Computed values

When Ca2Mg5Si8O22(OH)2 in C2/m is calculated with BLYP, the ΔHf is -2.85 eV atom⁻¹. Experiment gives it a formation enthalpy of -12302 kJ/mol (tremolite, 298 K, mostly phase equilibria).
We ran MS2 on zinc-blende indium antimonide in F-43m and found that its bulk modulus is 42 GPa. Measurements on it find a bulk modulus of 46.9 GPa (298 K, from single-crystal elastic constants).
We ran r²SCAN+D4 on tetragonal Pd2EuSi2 in I4/mmm (remark: in its own antiferromagnetic order) and found that its magnetization M is 0.00 μB/atom.
When hexagonal barium manganite (BaMnO3) in P63mc (structure from r2SCAN with a Hubbard U correction) is calculated with GLLB-SC, the computed smallest direct gap is 3.21 eV.